Calculated properties

MACE-MPA-0+D3(BJ) (machine-learned potential) gives Ba2O6TiZr [#25] (Pm before optimization) a volume per atom of 14.2 Å³/atom.
MACE-MPA-0 (machine-learned potential) predicts that AsBaLi2MgO8P [#143] has a volume per atom of 12.0 Å³/atom.
PET-OMAD-S (machine-learned potential) predicts that MoS9W2 [#65] has a volume per atom of 27.0 Å³/atom.
PET-MAD-S 1.6 (machine-learned potential) predicts that GaAl2N3 [P3m1] (+0.5% biaxial strain in the (0001) plane) has a volume per atom of 10.8 Å³/atom.
DFT-LDA gives titanium aluminide [#187] ((0001) biaxial strain, ε = -1%) a volume per atom of 15.5 Å³/atom.
Stillinger-Weber (force field) predicts that Cd2S3Zn [#156] has a volume per atom of 23.0 Å³/atom.
rev-vdW-DF2 predicts that Mo3S8W [#25] has a volume per atom of 17.9 Å³/atom.
PET-MAD-S 1.6 (machine-learned potential) predicts that Y3Pd4 [R-3] (+3% uniaxial strain along [0001]) has a volume per atom of 20.9 Å³/atom.